Calculated properties

CuSb2 (#58) was studied in r²SCAN, where its net magnetization equals 0.00 μ_B/atom. Within PET-MAD, on structures that it relaxed and DFT didn't, the TiW2Au(001) surface (#129) (remark: on (001), next to Au and Ti) is found to have a MLIP activation barrier E_a for H2 dissociation from the gas phase at MLIP-optimized geometries of 0.46 eV, a MLIP activation barrier E_a for dissociation of adsorbed H2 at MLIP-optimized geometries of 0.52 eV and an E_TS for H2 dissociation (relaxed and evaluated with an ML potential) of 0.46 eV. Within r²SCAN, chromium(III) carbodiimide (#167) is found to have a particle elongation (Gibbs–Wulff construction) of 2.1, an ECS flatness of 1, an area fraction of the dominant facet family in the Wulff shape of 93 %, an average surface energy γ_avg of the Wulff particle of 0.74 J/m^2, a formation energy of a 5 nm nanoparticle of -0.187 eV atom⁻¹ and a particle sphericity from the Wulff construction of 0.75. ordered Mg0.25Zn0.75O (#186) was studied in r²SCAN, where its average volume per atom equals 11.8 Å³ per atom. Within HSE06, Zr8C3N2 (C2/m) is found to have a calculated energy band gap of 0.00 eV. Within r²SCAN, PtCu (#187) is found to have a shear modulus of elasticity of 77 GPa and an elastic modulus of 207 GPa. Ti2Nb3Al2Si2 (#62) was studied in r²SCAN, where its volumetric mass density equals 5.43 g/cc, its energy relative to the most stable decomposition products equals 144 meV per atom, its atomization energy per atom equals 5.53 eV atom⁻¹ and its density of states at the Fermi energy equals 0.41 per eV per atom. Within r²SCAN, the (10-10) surface of PtIn (P63/mmc) is found to have an adsorption energy E_ads of H at the r2SCAN level of -0.40 eV, an adsorption energy E_ads of S at the r2SCAN level of -0.09 eV and a r²SCAN adsorption energy difference ΔE_H* − ΔE_S* of -0.31 eV. Within r²SCAN+rVV10, Zn2PI (#33) is found to have a net magnetization of 0.00 μ_B/atom. The (10-12) surface of Sc3InN2 (P63/mmc) was studied in r²SCAN, where its surface energy σ equals 1.50 J/m^2. Within r²SCAN, CsSc3Rh2Sn (#139) is found to have an average volume per atom of 25.2 Å³ per atom. HgBe4Te5 (#82) was studied in G0W0 with spin-orbit coupling, where its calculated energy band gap equals 2.66 eV.